Within r2SCAN, an In atom (bonded to 5 O; 3.04 Å from the defect) at interstitial H (charge -1; as a hydroxyl; nearest metals Ga at 2.4 Å, Ga at 2.6 Å, In at 2.6 Å, Ga at 2.7 Å and In at 3.0 Å) in amorphous indium gallium oxide with an atomic In:Ga ratio of 1:2 (remark: such values missed their lab check, which had only other elements; a learned potential made the glass; metals trap two of the electrons, and in HSE06 such forms are almost never as stable as charge +1; the sign means little, as η is near 1) is found to have a quadrupole coupling C_Q of ¹¹⁵In of -335 MHz and a field-gradient asymmetry η of 0.92.

An O atom (bonded to 2 In and 2 Zn; 3.57 Å from the defect) at interstitial H (charge -1; as H on metal; nearest metals Zn at 1.6 Å, Zn at 2.4 Å, In at 2.7 Å, In at 3.3 Å and In at 3.4 Å) in amorphous indium zinc oxide with an atomic In:Zn ratio of 2:1 was studied in r2SCAN (remark: not checked against measurements; a learned potential made the glass; usually not the lowest form at this charge; without the cell's charged background, about 0.2 eV higher per unit of positive charge; with the core hole its sign may differ), where its initial-state O 1s binding-energy shift (relative to its element's mean in the defect-free film) equals -0.23 eV and its initial-state O 1s binding-energy shift (relative to the same atom without the defect) equals -0.12 eV.

the reaction SiF2I* → SiF2* + I* on Si-terminated HfSi(210) (axes b < c < a) was studied in rev-vdW-DF2 (remark: this method missed its lab check), where its activation barrier from the adsorbed reactant equals 0.08 eV.

Within r2SCAN, a magnesium dopant on a titanium site in Ti₅Si₃ [P6₃/mcm, hexagonal] (lowest-energy inequivalent site) (remark: not checked against measurements) is found to have a solution energy (against bulk Mg and bulk Ti) of 1.45 eV.

Within HSE06, a Si vacancy with added 4 H near the interface of Si3N4 on Si(001) (3.8 Å into the Si from interface 1) (remark: one site in one model) is found to have a net spin moment (charge state +1) of 1 μB and a largest Hirshfeld spin of one atom, on Si (charge state +1) of 0.49 μB.

A tungsten dopant on a zinc site in Zn₄SeS₃ [P-43m, cubic] (chemically ordered alloy, growth conditions giving the lowest formation energy, Δμ(W) = 0 eV, Δμ(Zn) = -0.61 eV with respect to elemental W and Zn) was studied in r2SCAN with HSE06 band edges (remark: an unsure finite-size correction; not checked against measurements), where its formation energy with Fermi level at valence band top (charge +4) equals 0.80 eV and its formation energy with Fermi level at valence band top (charge +3) equals 0.42 eV.

Within B3LYP-D4/C-PCM, the first transition state in the aqueous cleavage of the Si-O bond of Si(OSiH3)(OH)2-OH (a cluster model of SiO2) by OH⁻ (3 further explicit waters, etchant at 1 mol/L, associative path; at this point: Si-O forms) is found to have a Si-O distance (bond to the leaving group) of 1.657 Å, a magnitude of the imaginary frequency of 178 cm-1, a Si-O distance (forming bond) of 2.398 Å and an angle between the forming bond and the bond to the leaving group of 80 degrees.

An iron dopant on a silicon site in CoSi₂ [Fm-3m, cubic] was studied in optB86b-vdW on r2SCAN geometries, where its magnetic moment of Fe equals 1.86 μB.